r2SCAN gives Sc4C2SbS (space group P-6m2) a ΔH$_{f}$ of -1.21 eV per atom.
r2SCAN+rVV10 predicts that triclinic Li$_{2}$C$_{2}$N$_{8}$·2H$_{2}$O (space group P-1, triclinic) has a ΔH$_{f}$ of -0.48 eV per atom.
r2SCAN+U gives triclinic TlW(PO$_{4}$)$_{2}$ (space group P-1, triclinic) a ΔH$_{f}$ of -2.21 eV per atom.
r2SCAN gives trigonal BiScMoO$_{6}$ (space group P-31c, trigonal) a ΔH$_{f}$ of -2.36 eV per atom.
r2SCAN gives hexagonal Mg$_{2}$Zn (space group P-62m, hexagonal) a ΔH$_{f}$ of -0.07 eV per atom.
r2SCAN gives Ba3Sr8Ca3 (space group C2/m) a ΔH$_{f}$ of 0.05 eV per atom.
r2SCAN gives tetragonal Ta$_{2}$Co$_{2}$Ir (space group P4/mbm, tetragonal) a ΔH$_{f}$ of -0.33 eV per atom.
r2SCAN predicts that orthorhombic YSc$_{2}$Ag$_{4}$Si$_{4}$ (space group Immm, orthorhombic) has a ΔH$_{f}$ of -0.47 eV per atom.
r2SCAN+U predicts that Rb2UCl5F (space group Cm, #8) has a ΔH$_{f}$ of -2.45 eV per atom.
r2SCAN gives orthorhombic Sc$_{6}$PtAg$_{5}$ (space group Immm, orthorhombic) a ΔH$_{f}$ of -0.46 eV per atom.
r2SCAN+rVV10 gives tetragonal K$_{5}$AuPoO$_{2}$ (space group P4/mmm, tetragonal) a ΔH$_{f}$ of -1.17 eV per atom.
r2SCAN+U gives orthorhombic NaCa$_{2}$VF$_{8}$ (space group Cmmm, orthorhombic) a ΔH$_{f}$ of -3.67 eV per atom.